DFT results

crystal & symmetry & theory & result & lab value \\
\hline
V2OI2 & I4/mmm & r2SCAN+rVV10 & formation energy from the elements -1.25 eV/atom & - \\
NaHgBi & P4/nmm & r2SCAN & volume 29.3 Å³ per atom & - \\
BeCN$_2$ & Pna2$_1$ & PBE & crystallographic density D$_x$ 3.27 g/cm³; formation energy with respect to competing phases 81 meV/atom; E$_{coh}$ 5.90 eV/atom & - \\
Mn$_4$AsCl$_5$ & P2/m & r2SCAN+U+rVV10 & formation energy from the elements -1.24 eV/atom & - \\
SrPdGe & P2$_1$3 & PBE & volume 24.9 Å³ per atom & - \\
KAg$_2$PS$_4$ & I$\bar{4}$2m & r2SCAN, on the structure from r2SCAN+rVV10, of the electrons alone & n$_{r2SCAN}$ 2.338; r²SCAN-calculated refractive index anisotropy Δn 0.169 & - \\
HfTiV & Imma & r2SCAN & highest magnetic moment on any atom 1.40 Bohr magnetons; volume magnetization μ$_{0M}$ 0.55 T; Fermi-level spin polarization magnitude 63 %; energy by which FM order is favored over the best competing order 11 meV per magnetic atom & - \\
Fe3Br5F2 & P2/m & r2SCAN+U+rVV10 & crystallographic density D$_x$ 4.21 g/cm³; formation energy with respect to competing phases 36 meV/atom & - \\
LiMgCuGe & F-43m & PBE & total magnetic moment per atom 0.00 Bohr magnetons per atom & - \\
SrBe3O4 & P6322 & r2SCANh & theoretical smallest direct band-gap energy E$_g$,dir 5.80 eV; crystallographic density D$_x$ 3.67 g/cm³ & - \\
GaSCl & P$\bar{4}$2$_1$m & PBE & theoretical smallest direct band-gap energy E$_g$,dir 3.41 eV & - \\
KSrPdSb & Ama2 & r2SCAN & total magnetic moment per atom 0.00 Bohr magnetons per atom & - \\
CsPbF$_3$ & P2$_1$3 & r2SCAN & crystallographic density D$_x$ 5.67 g/cm³; E$_{coh}$ 3.89 eV/atom & CsPbF3 (Pm-3m): density = 6 g/cm³ \\
CaAlB$_3$ & Pnma & PBE & crystallographic density D$_x$ 2.58 g/cm³; formation energy with respect to competing phases 215 meV/atom; E$_{coh}$ 4.99 eV/atom; DOS at the Fermi level 0.04 per eV per atom & - \\
EuPdGa & Pnma & r2SCAN & crystallographic density D$_x$ 8.64 g/cm³; formation energy with respect to competing phases -20 meV/atom; E$_{coh}$ 3.82 eV/atom; DOS at the Fermi level 0.91 per eV per atom & - \\
LiMg$_2$Be$_2$B & R$\bar{3}$m & r2SCAN & volume 14.8 Å³ per atom & - \\